Computed values

GGA-PBEsol gives a (111)-oriented surface of CaF2-type NiSi2 (9.3 Å thick film) a mean nearest-neighbour distance of 2.311 Å, a film thickness measured between the outermost atomic centers of 7.562 Å and a smallest interatomic separation of 2.299 Å.